{"compound": "amorphous InGaO_x (In/Ga = 3/1)", "system": "Ga atom (with a share of the trapped electrons; neighbours O at 1.84, 1.90 and 1.99 Å; nearest metal In at 2.82 Å; 1.6 Å from the defect) at an O vacancy with one H 2.3 Å away (charge -1; as H on metal; the missing O was bonded to 4 In; the metals nearest to the vacant site are Ga at 1.6 Å, In at 2.2 Å, In at 2.3 Å, In at 2.6 Å and In at 3.7 Å)", "method": "LAK ΔSCF on r2SCAN geometries", "remark": "not checked against measurements; a learned potential made the glass; it may ionize in a larger cell; metals trap two of the electrons, and in HSE06 such forms are almost never as stable as charge +1; without the cell's charged background, about 0.2 eV higher per unit of positive charge", "Ga 2p core-level binding energy shift relative to the Ga average in the defect-free film [eV]": -0.55}
{"compound": "amorphous Ga-Zn oxide (Ga:Zn = 1:1)", "system": "Ga atom (neighbours O at 1.82, 1.85 and 1.94 Å; H at 1.63 Å; nearest metal Ga at 2.92 Å; 1.63 Å from the defect) at an O vacancy holding two H (charge 0; as two H on metals; the missing O was bonded to 2 Ga and 1 Zn; nearest metals Ga at 1.8 Å, Zn at 2.0 Å, Zn at 3.0 Å, Zn at 3.1 Å and Ga at 3.2 Å)", "method": "LAK ΔSCF on r2SCAN geometries", "remark": "not checked against measurements; a learned potential made the glass; includes a lasting rearrangement of the glass", "Ga 2p core-level binding energy shift relative to the Ga average in the defect-free film [eV]": 0.11}
{"compound": "amorphous In-Ga-Zn oxide (In:Ga:Zn = 3:2:1)", "system": "Ga atom (neighbours O at 1.88, 1.91, 1.91 and 2.00 Å; H at 1.69 Å; nearest metal Zn at 2.91 Å; 1.69 Å from the defect) at interstitial H (charge -1; as H on metal; nearest metals Ga at 1.7 Å, In at 2.1 Å, In at 2.1 Å, In at 2.9 Å and Ga at 3.2 Å)", "method": "r2SCAN ΔSCF", "remark": "not checked against measurements; a learned potential made the glass; usually not the lowest form at this charge; without the cell's charged background, about 0.2 eV higher per unit of positive charge", "Ga 2p core-level binding energy shift relative to the Ga average in the defect-free film [eV]": -0.14}
{"compound": "amorphous Ga2O3", "system": "Ga atom (neighbours O at 1.90, 1.93, 2.04, 2.05, 2.10 and 2.12 Å; nearest metal Ga at 2.87 Å; 2.66 Å from the defect) at interstitial H (charge +1; as a hydroxyl; nearest metals Ga at 2.3 Å, Ga at 2.6 Å, Ga at 2.7 Å, Ga at 2.7 Å and Ga at 2.9 Å)", "method": "LAK ΔSCF on r2SCAN geometries", "remark": "not checked against measurements; a learned potential made the glass; without the cell's charged background, about 0.2 eV higher per unit of positive charge", "Ga 2p core-level binding energy shift relative to the Ga average in the defect-free film [eV]": 0.41}
{"compound": "Al2O3 on Al0.25Ga0.75N(0001)", "system": "Ga atom (bonded to 4 N at 1.92 to 1.97 Å; 3.7 Å from the defect's centre; 4.1 Å into the Al0.25Ga0.75N from the interface at the N face (000-1) of Al0.25Ga0.75N) at interstitial H (charge -1; 4.8 Å into the Al0.25Ga0.75N from the interface at the N face (000-1) of Al0.25Ga0.75N) in a stack", "method": "r2SCAN ΔSCF on HSE06 geometries", "remark": "atoms' shifts narrowly missed their lab check; one small model of the interface; the glass has partly ordered", "ΔBE(Ga 2p) vs. the interior average of defect-free Al0.25Ga0.75N [eV]": -0.40}
{"compound": "amorphous GaZnO_x (Ga/Zn = 5/1)", "system": "Ga atom (neighbours O at 1.92, 1.95, 2.06 and 2.09 Å; H at 1.54 Å; nearest metal Ga at 3.02 Å; 1.54 Å from the defect) at an O vacancy holding one H (charge -1; as H on metal; the missing O was bonded to 3 Ga; nearest metals Ga at 1.6 Å, Ga at 1.7 Å, Ga at 2.1 Å, Ga at 3.2 Å and Ga at 3.6 Å)", "method": "r2SCAN ΔSCF", "remark": "not checked against measurements; a learned potential made the glass; metals trap two of the electrons; without the cell's charged background, about 0.2 eV higher per unit of positive charge", "Ga 2p core-level binding energy shift relative to the Ga average in the defect-free film [eV]": -0.39}
{"compound": "gallium phosphide", "system": "scandium incorporated on the gallium sublattice, charge 0, atom: Ga with 4 P at 2.36 Å, 5.4 Å from the defect", "method": "PBEsol ΔSCF on r2SCAN geometries", "remark": "such values missed their lab check, which had only other elements; one k-point can split like atoms by about 0.3 eV", "Ga 2p core-level shift relative to the perfect crystal [eV]": 0.01}
{"compound": "amorphous indium gallium zinc oxide with an atomic ratio of In:Ga:Zn = 3:1:1", "system": "Ga atom (with a share of the trapped electrons; neighbours O at 1.87, 1.94 and 2.11 Å; nearest metal Zn at 2.33 Å; 1.09 Å from the defect) at an O vacancy with one H 3.9 Å away (charge -1; as H on metal; the missing O was bonded to 2 In and 1 Zn; the metals nearest to the vacant site are Ga at 1.1 Å, Zn at 1.8 Å, Zn at 2.0 Å, In at 3.3 Å and Zn at 3.4 Å)", "method": "LAK ΔSCF on r2SCAN geometries", "remark": "not checked against measurements; a learned potential made the glass; it may ionize in a larger cell; metals trap two of the electrons, and in HSE06 such forms are almost never as stable as charge +1; without the cell's charged background, about 0.2 eV higher per unit of positive charge", "Ga 2p core-level binding energy shift relative to the Ga average in the defect-free film [eV]": -0.32}
{"compound": "amorphous indium gallium zinc oxide with an atomic ratio of In:Ga:Zn = 10:1:1", "system": "Ga atom (neighbours O at 1.80, 1.82, 1.87 and 1.87 Å; nearest metal Zn at 3.03 Å), defect-free, melt-quenched sample 6", "method": "HSE06 ΔSCF on r2SCAN geometries", "remark": "not checked against measurements; a learned potential made the glass", "Ga 2p core-level binding energy shift relative to the Ga average in the defect-free film [eV]": -0.23}
{"compound": "amorphous indium gallium zinc oxide with an atomic ratio of In:Ga:Zn = 1:2:1", "system": "Ga atom (neighbours O at 1.82, 1.87, 1.99, 2.01 and 2.03 Å; nearest metal In at 3.12 Å; 2.8 Å from the defect) at interstitial H (charge +1; as a hydroxyl; nearest metals Zn at 2.3 Å, In at 2.4 Å, Ga at 2.6 Å, In at 2.6 Å and Ga at 2.8 Å)", "method": "LAK ΔSCF on r2SCAN geometries", "remark": "not checked against measurements; a learned potential made the glass; without the cell's charged background, about 0.2 eV higher per unit of positive charge", "Ga 2p core-level binding energy shift relative to the Ga average in the defect-free film [eV]": 0.10}
{"compound": "amorphous GaZnO_x (Ga/Zn = 1/2)", "system": "nearest metal to an H on metal at an O vacancy holding two H (charge +2)", "method": "LAK ΔSCF on r2SCAN geometries", "remark": "not checked against measurements; a learned potential made the glass; without the cell's charged background, about 0.2 eV higher per unit of positive charge", "mean Ga 2p core-level binding-energy shift over 4 Ga sites (relative to the Ga mean in the defect-free film) [eV]": 0.44, "lowest Ga 2p binding energy shift among 4 Ga sites with respect to the Ga average in the defect-free film [eV]": -0.01, "shift in Ga 2p core-electron binding energy (ΔCEBE) from the Ga average of the film without defects, maximum of 4 gallium sites [eV]": 0.97}
{"compound": "amorphous InGaZnO4 capped with amorphous HfO2", "system": "Ga atom (bonded to 4 O at 1.82 to 1.91 Å; 3.2 Å from the defect's centre; 4.0 Å into the amorphous InGaZnO4 from the interface) at an O vacancy (charge 0; 2.4 Å into the amorphous InGaZnO4 from the interface) in a stack", "method": "r2SCAN ΔSCF on HSE06 geometries", "remark": "atoms' shifts narrowly missed their lab check; one small model of the interface; includes a wider rearrangement of the stack; atoms move off their sites", "E_B − ⟨E_B⟩ for Ga 2p (average taken inside the amorphous InGaZnO4 without the defect) [eV]": 0.17}
{"compound": "amorphous indium gallium zinc oxide with an atomic ratio of In:Ga:Zn = 2:1:1", "system": "Ga atom (neighbours O at 1.83, 1.87 and 1.95 Å; H at 1.53 Å; nearest metal Zn at 2.78 Å; 1.53 Å from the defect) at an O vacancy with one H 3.1 Å away (charge -1; as H on metal; the missing O was bonded to 1 Ga and 2 Zn; the metals nearest to the vacant site are Zn at 1.6 Å, Ga at 1.6 Å, Zn at 2.2 Å, Zn at 2.6 Å and In at 3.3 Å)", "method": "HSE06 ΔSCF on r2SCAN geometries", "remark": "not checked against measurements; a learned potential made the glass; the structure isn't a minimum in HSE06; it may ionize in a larger cell; metals trap two of the electrons, and in HSE06 such forms are almost never as stable as charge +1; without the cell's charged background, about 0.2 eV higher per unit of positive charge", "Ga 2p core-level binding energy shift relative to the Ga average in the defect-free film [eV]": 0.21}
{"compound": "amorphous indium gallium zinc oxide with an atomic ratio of In:Ga:Zn = 2:1:3", "system": "nearest metal to an H on metal at an O vacancy holding one H (charge +1)", "method": "r2SCAN ΔSCF", "remark": "not checked against measurements; a learned potential made the glass; without the cell's charged background, about 0.2 eV higher per unit of positive charge", "mean Ga 2p core-level binding-energy shift over 4 Ga sites (relative to the Ga mean in the defect-free film) [eV]": 0.22, "lowest Ga 2p binding energy shift among 4 Ga sites with respect to the Ga average in the defect-free film [eV]": 0.08, "shift in Ga 2p core-electron binding energy (ΔCEBE) from the Ga average of the film without defects, maximum of 4 gallium sites [eV]": 0.34}
{"compound": "amorphous In-Ga-Zn oxide (In:Ga:Zn = 1:3:6)", "system": "Ga atom (with a share of the trapped electrons; neighbours O at 1.88, 1.88 and 1.95 Å; nearest metal Ga at 2.43 Å; 2.11 Å from the defect) at an O vacancy holding one H (charge -1; as H on metal; the missing O was bonded to 1 Ga and 3 Zn; nearest metals Zn at 1.9 Å, Zn at 2.0 Å, Ga at 2.1 Å, Zn at 2.7 Å and Ga at 2.8 Å)", "method": "r2SCAN ΔSCF", "remark": "not checked against measurements; a learned potential made the glass; metals trap two of the electrons, and in HSE06 such forms are almost never as stable as charge +1; without the cell's charged background, about 0.2 eV higher per unit of positive charge", "Ga 2p core-level binding energy shift relative to the Ga average in the defect-free film [eV]": -0.42}
{"compound": "amorphous In-Ga oxide (In:Ga = 1:5)", "system": "Ga atom (with a share of the trapped electrons; neighbours O at 1.84, 1.86 and 1.87 Å; nearest metal In at 2.58 Å; 1.82 Å from the defect) at an O vacancy holding one H (charge -1; as H on metal; the missing O was bonded to 1 In and 2 Ga; nearest metals Ga at 1.8 Å, In at 2.1 Å, Ga at 2.1 Å, Ga at 3.4 Å and Ga at 3.6 Å)", "method": "LAK ΔSCF on r2SCAN geometries", "remark": "not checked against measurements; a learned potential made the glass; metals trap two of the electrons, and in HSE06 such forms are almost never as stable as charge +1; without the cell's charged background, about 0.2 eV higher per unit of positive charge", "Ga 2p core-level binding energy shift relative to the Ga average in the defect-free film [eV]": -1.26}
{"compound": "amorphous In-Ga oxide (In:Ga = 1:2)", "system": "Ga atom (with a share of the trapped electrons; neighbours O at 1.84, 1.92 and 1.93 Å; nearest metal In at 2.60 Å; 3.58 Å from the defect) at interstitial H (charge -1; as a hydroxyl; nearest metals Ga at 2.4 Å, Ga at 2.5 Å, Ga at 2.6 Å, Ga at 2.6 Å and In at 2.8 Å)", "method": "r2SCAN ΔSCF", "remark": "not checked against measurements; a learned potential made the glass; metals trap two of the electrons, and in HSE06 such forms are almost never as stable as charge +1; includes a lasting rearrangement of the glass; without the cell's charged background, about 0.2 eV higher per unit of positive charge", "Ga 2p core-level binding energy shift relative to the Ga average in the defect-free film [eV]": -0.63}
{"compound": "amorphous Al2O3 on amorphous InGa3Zn2O8", "system": "Ga atom (bonded to 4 O at 1.85 to 1.93 Å; 2.3 Å from the defect's centre; 1.1 Å into the amorphous InGa3Zn2O8 from the interface) at an O vacancy with added 2 H (charge +4; 0.4 Å into the amorphous Al2O3 from the interface) in a stack", "method": "HSE06 ΔSCF", "remark": "atoms' shifts narrowly missed their lab check; one small model of the interface; includes a wider rearrangement of the stack; an unsure alignment; the passivant doesn't stay bonded at the defect", "ΔBE (Ga 2p, same atom, with defect minus without) [eV]": 0.69}
{"compound": "amorphous In-Ga-Zn oxide (In:Ga:Zn = 2:3:1)", "system": "Ga atom (with a share of the trapped electrons; neighbours O at 1.88, 1.90 and 2.02 Å; nearest metal Ga at 2.44 Å; 1.7 Å from the defect) at an O vacancy (charge 0; the missing O was bonded to 2 Ga and 1 Zn; nearest metals Ga at 1.6 Å, Ga at 1.7 Å, Zn at 2.7 Å, Ga at 3.4 Å and Zn at 3.5 Å)", "method": "r2SCAN ΔSCF", "remark": "not checked against measurements; a learned potential made the glass", "Ga 2p core-level binding energy shift relative to the Ga average in the defect-free film [eV]": 0.07}
{"compound": "GaN(0001) with an overlayer of Al2O3", "system": "Ga atom (bonded to 3 N at 1.95 to 1.97 Å and 1 O at 1.96 Å; 5.3 Å from the defect's centre; 0.8 Å into the GaN from the interface at the Ga face (0001) of GaN) at a Ga vacancy (charge 0; spin moment 3 μB; 6.1 Å into the GaN from the interface at the Ga face (0001) of GaN) in a stack", "method": "PBEsol ΔSCF on HSE06 geometries", "remark": "atoms' shifts narrowly missed their lab check; one small model of the interface; the glass has partly ordered; the mean of any spin-split line", "ΔBE (Ga 2p, same atom, with defect minus without) [eV]": -0.09}
{"compound": "amorphous Ga-Zn oxide (Ga:Zn = 2:1)", "system": "Ga atom (with a share of the trapped electrons; neighbours O at 1.89, 1.91 and 1.97 Å; nearest metal Ga at 2.53 Å; 3.12 Å from the defect) at an O vacancy holding one H (charge -1; as H on metal; the missing O was bonded to 2 Ga and 1 Zn; nearest metals Ga at 1.8 Å, Ga at 1.9 Å, Ga at 3.1 Å, Ga at 3.1 Å and Zn at 3.3 Å)", "method": "LAK ΔSCF on r2SCAN geometries", "remark": "not checked against measurements; a learned potential made the glass; metals trap two of the electrons; without the cell's charged background, about 0.2 eV higher per unit of positive charge", "Ga 2p core-level binding energy shift relative to the Ga average in the defect-free film [eV]": -0.37}
{"compound": "fully strained Al0.25Ga0.75N epilayer on GaN(0001)", "system": "Ga atom (bonded to 3 N at 1.86 to 1.87 Å; 2.4 Å from the defect's centre; 6.0 Å into the GaN from the interface at the Ga face (0001) of GaN) at an N vacancy (charge +3; 6.2 Å into the GaN from the interface at the N face (000-1) of GaN) in a stack", "method": "r2SCAN ΔSCF on HSE06 geometries", "remark": "atoms' shifts narrowly missed their lab check; one small model of the interface; the alloy is an ordered stand-in; a final state kept from drawing electrons into an empty level", "ΔBE (Ga 2p, same atom, with defect minus without) [eV]": 1.80}
{"compound": "4H-silicon carbide", "system": "chlorine incorporated on the carbon sublattice adjacent to gallium incorporated on the silicon sublattice, 4H polytype, charge -2, on the C site with 4 Si at 1.88 to 1.90 Å and the Si site with 4 C at 1.88 to 1.89 Å, atom: Ga with 3 C at 1.94 Å and 1 Cl at 2.30 Å, part of the defect", "method": "HSE06 ΔSCF on r2SCAN geometries", "remark": "such values missed their lab check, which had only other elements", "ΔE_B(Ga 2p) relative to Ga_Si (q = -1) [eV]": 0.71}
{"compound": "GaN(1-100) with an overlayer of SiO2", "system": "Ga atom (bonded to 3 N at 1.93 to 1.96 Å; 1.9 Å from the defect's centre; 4.4 Å into the GaN from the interface) (the lower in binding energy of 2 such) at an N vacancy (charge +1; 3.4 Å into the GaN from the interface) in a stack", "method": "PBEsol ΔSCF on HSE06 geometries", "remark": "atoms' shifts narrowly missed their lab check; one small model of the interface", "ΔBE(Ga 2p) vs. the interior average of defect-free GaN [eV]": 0.48, "ΔE_init(Ga 2p) relative to the mean binding energy inside defect-free GaN [eV]": 0.87, "final-state shift ΔE_fin(Ga 2p) relative to the defect-free GaN interior mean [eV]": -0.39}